Calculations on electrons in the conduction band of AgBiS2 (silver bismuth sulphide) [R-3m] with HSE06 with spin–orbit coupling yield a Seebeck coefficient (1e+18 cm⁻³ doping, 300 K) of -449 uV/K, a Seebeck coefficient (1e+19 cm⁻³ doping, 300 K) of -259 uV/K, a Seebeck coefficient (1e+20 cm⁻³ doping, 300 K) of -89 uV/K and a Seebeck coefficient (1e+21 cm⁻³ doping, 300 K) of -31 uV/K.